Calculated properties

Calculations on a sheet of HfTi2Se6 (space group P-31m) (1 layer) with HSEsol yield a calculated smallest direct gap of 0.956 eV.

With HSE06 hybrid DFT, we obtain for Si4C3Ge (space group Pmc2_1, No. 26) a calculated smallest direct gap of 1.286 eV.

Calculations on the (100) surface of Sn2Te5 (space group C2/m) (17.5 Å film) with SCAN yield a calculated smallest direct gap of 0.861 eV.

Calculations on the (010) surface of AuSnSbTe3 (space group P21/m) (4.3 Å film) with HISS yield a calculated smallest direct gap of 1.431 eV.

Calculations on a (100) surface slab of SrS3 (approximately 13 Å thick, with Se on the outermost S sites) with GGA-PBEsol yield a calculated smallest direct gap of 1.293 eV.

With DFT-LDA, we obtain for a sheet of Y2CBr2 (space group R-3m) (2 layers) a calculated smallest direct gap of 0.835 eV.

With WC, we obtain for the ZnTiO3 (010) surface (space group Cmc2_1, No. 36) (thickness t = 13.7 Å) a calculated smallest direct gap of 2.408 eV. In the lab, bulk ZnTiO3 (R-3) shows a band gap of 3.1 eV.

With GGA-PBEsol, we obtain for the (11-20) surface of MgPbSe2 (space group R3m) (8.0 Å film) a calculated smallest direct gap of 1.920 eV.

With HSE06 hybrid DFT, we obtain for the (100) surface of Sc2Ga3AlN6 (space group C2/m) (9.1 Å film) a calculated smallest direct gap of 2.290 eV.

With HSE06 hybrid DFT, we obtain for the Sr3AsBi (100) surface (space group Pmmn, No. 59) (thickness t = 9.6 Å) a calculated smallest direct gap of 0.832 eV.

With r2SCAN meta-GGA, we obtain for the Hf2N2O (100) surface (space group C2/m, No. 12) (thickness t = 17.7 Å) a calculated smallest direct gap of 2.520 eV.

With HSEsol, we obtain for Cs4TeHI (space group I4mm, No. 107) a calculated smallest direct gap of 2.862 eV.

Calculations on ordered W0.6Mo0.4S2 (space group Cm, No. 8) with rVV10 yield a calculated smallest direct gap of 1.449 eV.

With HSE06 hybrid DFT, we obtain for the (11-20) surface of CsSrBiBr6 (space group P312) (11.5 Å film) a calculated smallest direct gap of 3.743 eV.

Calculations on the ordered Bi2Se0.5Te2.5 (010) surface (space group C2/m, No. 12) (thickness t = 4.3 Å) with HSE12 yield a calculated smallest direct gap of 0.834 eV.

Calculations on the perovskite-type CdGeO3 (001) surface (thickness t = 10.5 Å) with HSEsol+SOC yield a calculated smallest direct gap of 2.702 eV.